Simulation summary

| formula | space group | case | theory | strain energy per atom [meV/atom] | ⟨σ<sub>∥</sub>⟩ (tension positive) [GPa] |
|---|---|---|---|---|---|
| CaRhO<sub>6</sub>Br | P312 | +2.4% biaxial strain in the (0001) plane | DFT (r2SCAN) | 13.17 | 7.070 |